a Si vacancy with added H near the interface of SiO2 on 4H-SiC(11-20), 2.3 Å into the 4H-SiC from interface 1
functional: TASK
remark: one site in one model; shallow levels aren't counted; the passivant doesn't stay bonded at the defect; the defect moves or rebonds away from this site; its rebonding leaves an atom further out short of a bond; its depth differs with its charge
stable charge with the Fermi level at the VBM of 4H-SiC: 2 e
stable charge with the Fermi level at the CBM of 4H-SiC: -3 e